crystal	symmetry	system	theory	remark	result
Ga-doped layered hexagonal ZnO with charge-compensating cation vacancies (Ga on 4.17%, vacancies on 2.08% of cation sites), layers held flat	-	stress-free, one quasi-random Zn45Ga2O48 cell	r²SCAN+rVV10	-	unit-cell edge length a 3.409 Å; unit-cell parameter c 4.435 Å
amorphous InZnO_x (In/Zn = 1/5)	-	O atom (bonded to 4 Zn; 3.32 Å from the defect) at an O vacancy with one H 2.6 Å away (charge +1; as H on metal; the missing O was bonded to 1 In and 3 Zn; the metals nearest to the vacant site are Zn at 2.4 Å, Zn at 2.6 Å, Zn at 2.7 Å, In at 2.9 Å and Zn at 3.1 Å)	HSE06 on r²SCAN geometries	such values missed their lab check; a learned potential made the glass; includes a lasting rearrangement of the glass	NQCC C_Q for ¹⁷O 2.55 MHz
amorphous GaZnO_x (Ga/Zn = 5/1)	-	Ga atom (with a share of the trapped electrons; neighbours O at 1.91, 1.91 and 2.05 Å; nearest metal Ga at 2.47 Å; 2.55 Å from the defect) at interstitial H (charge -1; as a hydroxyl; nearest metals Ga at 2.3 Å, Zn at 2.4 Å, Ga at 2.6 Å, Ga at 3.1 Å and Zn at 3.2 Å)	DFT (r2SCAN)	such values missed their lab check; a learned potential made the glass; metals trap two of the electrons	⁷¹Ga QCC (C_Q) -31.5 MHz; quadrupole asymmetry parameter η 0.38
ZrC	Fm-3m	Sb migration by the vacancy mechanism, on C's site, paired with a vacancy of C, rich limits set by the pure elements or spontaneous vacancies, ignoring other compounds	PBEsol on r²SCAN geometries	the same calculation in r2SCAN missed its lab check; diffusion in real samples may be far faster	Q with thermal equilibrium vacancies (Zr-rich limit) 3.17 eV; Q with thermal equilibrium vacancies (C-rich limit) 4.14 eV
initially clean Al(100) after adsorption of 6.3 S atoms per nm²	-	reaction S(g) → S(surface), 1.27 nm² cell	RPBE//r²SCAN+rVV10	r2SCAN+rVV10 missed its lab check; a rebuilt layer, which a real surface needn't reach	integral reaction energy at this coverage, averaged from zero coverage -4.51 eV
gaseous RuH2(PF3)4	-	name: dihydridotetrakis(trifluorophosphine)ruthenium	binary-encounter-Bethe (BEB) theory on G0W0 levels//ωB97X-D3(BJ)	not checked against measurements	electron-impact TICS at 12 eV 0.471 Å²; electron-impact TICS at 15 eV 1.90 Å²; electron-impact TICS at 20 eV 5.74 Å²; electron-impact TICS at 30 eV 14.7 Å²; electron-impact TICS at 50 eV 24.1 Å²; electron-impact TICS at 70 eV 27.8 Å²
the reactant complex of the gas-phase ligand exchange AlH(CH3)2 + SiH(CH3)3 → AlH2(CH3) + Si(CH3)4	-	singlet	ωB97M-V//ωB97X-D3(BJ)	not checked against measurements	enthalpy at 298 K with respect to the infinitely separated reactants -33.3 kJ mol⁻¹
Ge	-	vacancy–As complex (V_Ge–As_Ge), at the measured lattice, charge -2, spin 1/2, about Cs symmetry, nucleus: Ge with 4 Ge at 2.46 to 2.51 Å, 4.45 Å from the atom with the most spin, mean of 2 alike	hybrid DFT (HSE06)	probably depends on the cell's size; sensitive to the k-mesh	spin density integrated over the atom's Voronoi cell 0.013 electrons; l = 0 projected spin population in the atom's PAW sphere 0.002 electrons; PAW-sphere p spin population of the atom 0.007 electrons
SiO2 on Si3N4	-	added P atom (bonded to 3 N at 1.70 to 1.76 Å; 2.1 Å into the amorphous Si3N4 from the interface) at a Si dangling bond (backed by three N) with P in place of the Si (charge 0; 2.1 Å into the amorphous Si3N4 from the interface) in a stack	HSE06 ΔSCF	atoms' shifts narrowly missed their lab check; one small model of the interface	P 2p3/2 core-electron binding energy (CEBE) relative to E_v of amorphous Si₃N₄, after one-point calibration to experiment 130.20 eV
reaction Ru(cymene)* → Ru(cyclo[C(CH(CH2)(CH3))CHCHC(CH3)CHCH])* + H* on Ru(10-15)	-	cymene: p-cymene	harmonic transition-state theory on RPBE//rev-vdW-DF2	an adsorbate's ring lies on the surface, and has nearly left its metal	log10 of the rate constant of the forward reaction in s⁻¹ at 200 °C 11.0; log10 of the rate constant of the forward reaction in s⁻¹ at 300 °C 11.3; log10 of the rate constant of the forward reaction in s⁻¹ at 400 °C 11.6
Ir(111), with a quarter layer of O in fcc hollows (2×2)	-	surface Ir atom (bonded to 9 Ir, and to Cl of the adsorbate; 1.2 Å below the adsorbate-free surface's top heavy atom) beside intact adsorbed SiMe2Cl2, coverage 0.98 per nm²	PBEsol ΔSCF on r²SCAN+rVV10 geometries	its lab check passed, but had no case like this; at best metastable, as a reacted form is lower	Ir 4f7/2 core-level binding energy (CLBE, Fermi-level reference, aligned to one measured peak) 60.34 eV; iridium 4f7/2 core-electron binding energy shift (ΔCEBE) from the same level in the substrate -0.46 eV
amorphous GaZnO_x (Ga/Zn = 1/2)	-	Ga atom (neighbours O at 1.84, 1.86 and 1.89 Å; H at 1.56 Å; nearest metal Zn at 2.77 Å; 1.56 Å from the defect) at an O vacancy with one H 3.8 Å away (charge -1; as H on metal; the missing O was bonded to 2 Ga and 1 Zn; the metals nearest to the vacant site are Zn at 1.7 Å, Ga at 1.8 Å, Zn at 2.1 Å, Zn at 2.4 Å and Zn at 2.8 Å)	LAK ΔSCF on r²SCAN geometries	not checked against measurements; a learned potential made the glass; metals trap two of the electrons, and in HSE06 such forms are almost never as stable as charge +1; without the cell's charged background, about 0.2 eV higher per unit of positive charge	gallium 2p core-level binding energy minus its mean value in the film without defects -0.39 eV
oxygen vacancy near the a-ZrO₂/a-SiO₂ interface	-	5.7 Å into the amorphous ZrO2 from interface 2, at a site bonded to 3 Zr	DFT (r2SCAN)	one site in one model; shallow levels aren't counted; a lower structure may be missing	stable charge state at the VBM of amorphous ZrO₂ 2 e; stable charge q with the Fermi energy at the amorphous ZrO₂ conduction-band edge -2 e
SnS-type SnSiSeTe monolayer in which Si and Te sit on the upper side and Sn and Se on the lower side	-	relaxed from a polar start	DFT (r2SCAN)	not checked against measurements; another form is lower than the polar one	lattice constant along the armchair direction 4.623 Å; lattice parameter in the zigzag direction 4.079 Å; geometric thickness (between the outermost planes of atomic centers) 2.84 Å; polar cation displacement along the armchair direction 0.468 Å; voltage of the top-side vacuum with respect to the bottom-side vacuum -0.618 V
ZrO₂(001) (monoclinic phase, bare surface)	-	etch step Br2(g) → Br (on 1 O) + Br (on 2 Zr), with the surface's O-Zr and Zr-O formed, and O-Zr and Zr-O parted (Br2 breaking its Br-Br bond), 1.07 nm² cell	rev-vdW-DF2//r²SCAN+rVV10	not checked against measurements; the surface is metastable, as it has a lower form	reaction energy from the separated reactants to the product -1.26 eV
the reaction SiClI2* → SiClI* + I* on Ni/Si-terminated NiSi(010) (axes b < a < c)	-	-	optB88-vdW//rev-vdW-DF2	the same calculation in rev-vdW-DF2 missed its lab check; the barrier may be too low, as DFT didn't follow the whole path	E_a from the adsorbed reactant 0.10 eV
GaAs	-	H–As complex (Hᵢ–As_Ga), charge -1, C3v symmetry, local vibrational mode: the 2nd highest of 2, a bend or wag of H across its bond to As, 2-fold degenerate	RPBE at r²SCAN's lattice	-	harmonic mode frequency ω (64-site supercell, Brillouin zone sampled at one point) 719 cm⁻¹
amorphous Ga₂O₃	-	O atom (of a hydroxyl; neighbours Ga at 1.88 Å (which has 4 O), Ga at 1.94 Å (5 O); H at 0.976 Å; 0.98 Å from the defect) at interstitial H (charge +1; as a hydroxyl; nearest metals Ga at 2.5 Å, Ga at 2.5 Å, Ga at 2.8 Å, Ga at 2.9 Å and Ga at 3.2 Å)	HSE06 ΔSCF on r²SCAN geometries	a learned potential made the glass; includes a lasting rearrangement of the glass; without the cell's charged background, about 0.2 eV higher per unit of positive charge	oxygen 1s core-level binding energy minus its mean value in the film without defects 1.72 eV
interstitially incorporated O₂ molecule in amorphous indium-gallium oxide (In:Ga molar ratio of 3:1)	-	at a site beside a void where it rests at charge 0 as a triplet O2 molecule, with O bonded to no metal, and O bonded to no metal	DD-PBE0	a learned potential made the glass; not checked against measurements, and a related check on crystals missed; one site in one model	(0/−2) thermodynamic transition level below the conduction band edge 0.62 eV; (0/−1) thermodynamic transition level below the conduction band edge 0.74 eV; (−1/−2) thermodynamic transition level below the conduction band edge 0.50 eV
Si-Si bond cleavage in SiH₂(SiH₃)-SiH₃ (a cluster model of silicon) by OH⁻ in aqueous solution	-	no further explicit waters, etchant at 1 mol/L, associative path	ωB97M-V/SMD//B3LYP-D4	this method missed its lab check; the change with temperature is unreliable; with so few waters the barrier may be far off	largest free energy barrier at 80 °C measured from the reactants or any preceding minimum 33.8 kJ mol⁻¹; per-bond log10 TST rate (rate in s⁻¹) for 1 M etchant at T = 80 °C 7.9
rutile GeO2 (P42/mnm) with Cl on 2.08% of the O sites (1.5×10²¹ cm⁻³)	-	periodic array of neutral dopants, at the undoped r2SCAN lattice	DFT (r2SCAN)	not checked against measurements	average relative lattice constant change expected on relaxing the supercell 0.966 %; c-axis lattice strain upon cell relaxation 0.771 %; lattice strain perpendicular to the c axis upon cell relaxation 1.063 %; relative change in lattice parameter per unit dopant concentration 6.47 Å^3; computed E_g(strained) − E_g(unstrained) for the dopant-induced lattice strain alone -0.382 eV
amorphous In-Ga-Zn-O (In:Ga:Zn = 3:1:1)	-	In atom (bonded to 5 O; 3.66 Å from the defect) at an O vacancy with one H 3.4 Å away (charge -1; as H on metal; the missing O was bonded to 2 In, 1 Ga and 1 Zn; the metals nearest to the vacant site are In at 1.9 Å, In at 1.9 Å, In at 2.5 Å, Zn at 2.5 Å and Ga at 3.3 Å)	LAK on r²SCAN geometries	such values missed their lab check, which had only other elements; a learned potential made the glass; metals trap two of the electrons, and in HSE06 such forms are almost never as stable as charge +1	C_Q (e²qQ/h) of ¹¹⁵In 312 MHz
amorphous In-Ga-Zn-O (In:Ga:Zn = 1:4:1)	-	O atom (bonded to 2 Ga and 1 Zn; 2.28 Å from the defect) at an O vacancy with one H 3.1 Å away (charge -1; as H on metal; the missing O was bonded to 3 Ga; the metals nearest to the vacant site are Ga at 1.6 Å, Ga at 2.3 Å, Ga at 2.6 Å, Ga at 3.0 Å and Zn at 3.2 Å)	DFT (r2SCAN)	such values missed their lab check; a learned potential made the glass; it may ionize in a larger cell; metals trap two of the electrons, and in HSE06 such forms are almost never as stable as charge +1; includes a lasting rearrangement of the glass	NQCC C_Q for ¹⁷O 5.15 MHz; quadrupole asymmetry parameter η 0.69
clean Mo(110)	-	band of the antisymmetric stretch of H bonded to Mo and Si (mixed with the symmetric stretch of H bonded to Mo and Si; 2 modes per cell) at the reacting site before the step SiH3* → SiH2* + H* (earlier: SiH4 dissociates at its bond to H), 1.1 nm² cell	DFT-PBEsol	such values missed their lab check in r2SCAN+rVV10	ω_harm (intensity-weighted mean) 904 cm⁻¹
monoclinic HfO2	P21/c	Nb on Hf's site next to interstitial N, charge +1, spin 1/2, about C1 symmetry, nucleus: Nb with 7 O at 1.98 to 2.29 Å and 1 N at 2.09 Å, part of the defect, 2.09 Å from the atom with the most spin	DD-PBE0 on HSE06 geometries	transition-metal guests' couplings missed their lab check; this charge is never the stable one	⁹³Nb Fermi contact hyperfine coupling a_iso -25.5 MHz; axial part (A∥ − A_iso)/2 of the niobium-93 hyperfine tensor 2.35 MHz
amorphous In-Ga oxide (In:Ga = 1:2)	-	O atom (neighbours Ga at 1.85 Å (which has 4 O), Ga at 1.89 Å (4 O), Ga at 2.05 Å (5 O); 2.8 Å from the defect) at an O vacancy (charge +2; the missing O was bonded to 1 In and 2 Ga; nearest metals In at 2.1 Å, Ga at 2.2 Å, Ga at 2.4 Å, Ga at 3.0 Å and Ga at 3.7 Å)	DFT (r2SCAN)	such values missed their lab check; a learned potential made the glass; includes a lasting rearrangement of the glass	NQCC C_Q for ¹⁷O -6.39 MHz; quadrupole asymmetry parameter η 0.80
amorphous InGaO_x (In/Ga = 1/5)	-	Ga atom (neighbours O at 1.80, 1.81, 2.03 and 2.03 Å; nearest metal Ga at 2.76 Å; 2.16 Å from the defect) at an O vacancy (charge +2; the missing O was bonded to 3 Ga; nearest metals Ga at 2.2 Å, Ga at 2.3 Å, Ga at 2.3 Å, Ga at 3.4 Å and In at 3.4 Å)	DFT (r2SCAN)	such values missed their lab check; a learned potential made the glass	⁷¹Ga QCC (C_Q) -44.9 MHz; quadrupole asymmetry parameter η 0.55
zinc-blende GeSi	F-43m	substitutional Cr impurity at the Ge site, ordered model, charge -1, 3 unpaired electrons, no free-carrier scattering, 1e20 defects/cm³	HSE06 (partly with r²SCAN force constants) + T-matrix and Boltzmann transport	the same calculation in r2SCAN missed its lab check on dopants that give free carriers; leaves out scattering by the defect's spin or reorientation; rough, as its electronic state depends on the k-points; the real, disordered material conducts heat much less well; rough, as an atom is too loosely held to be harmonic	relative lowering of the 300 K lattice thermal conductivity 82 %; additional thermal resistivity at room temperature 34 m K/kW
cubic Al₃InP₄	P-43m	substitutional Er impurity at the In site, an ordered alloy, with the pure elements as reservoirs	rev-vdW-DF2 with HSE06 band edges	the guest's 4f shell is frozen; not checked against measurements	defect formation energy at mid-gap -0.78 eV; energetically most favorable charge state, Fermi level halfway between VBM and CBM 0.00 e
hydrogenated amorphous silicon carbonitride (SiCN:H) with 21% H (modelled as Si46N32C26H28)	-	reaction Si-N + HCl → Si-Cl + H-N of one molecule with one Si-N bond, at one 1.71 Å bond picked for a low transition state and as typical, with the attacked Si bonded to 1 H and 3 N, and the leaving N to 1 H and 2 Si at angles of 92° and 131° to the bond, in the product	r²SCAN+rVV10	the glass is a bond-switching model; the attacked bond doesn't fully break	Si–N distance (attacked atom to leaving atom) 2.11 Å; Si(attacked)–Cl(molecule) distance 2.11 Å; separation of the migrating hydrogen from the molecule-derived chlorine 2.63 Å; r(leaving N···transferred H) 1.02 Å
tungsten thermal ALD on W(110) with W((CH₃)₃CN)2(N(CH₃)₂)2 in the first half-cycle and Si₂H₆ in the second	-	doses: 10 Pa for 2 s then 100 Pa for 10 s, with 5 s purges	a mean-field microkinetic model on RPBE//rev-vdW-DF2 (worse than guessing on published processes)	this model missed its lab check; the model has no sink for the precursor's carbon, so any that stays limits growth; no growth of W, with solid WSi2 favoured; that may be false, as this functional puts deposition too far uphill	net W gain per ALD cycle at a substrate temperature of 100 °C 0.00 atoms/nm²; net W gain per ALD cycle at a substrate temperature of 200 °C 0.00 atoms/nm²; net W gain per ALD cycle at a substrate temperature of 300 °C 0.00 atoms/nm²; net W gain per ALD cycle at a substrate temperature of 400 °C 0.00 atoms/nm²
amorphous SiOCN (hydrogen content 11 at.%, cell composition Si₄₀O₄₀N₁₈C₁₀H₁₄)	-	reaction Si-C + HBr → Si-Br + H-C of one molecule with one Si-C bond, at one 1.88 Å bond picked as typical, with the attacked Si bonded to 2 O, 1 N and 1 C, and the leaving C to 2 H and 2 Si at angles of 106°, 106° and 129° to the bond	PBE0-D3(BJ) on r²SCAN+rVV10 geometries	the same calculation in r2SCAN+rVV10 missed its lab check on reaction energies; the glass is a bond-switching model	reaction energy relative to the gas-phase molecule and the pristine glass (negative = exothermic) 0.78 eV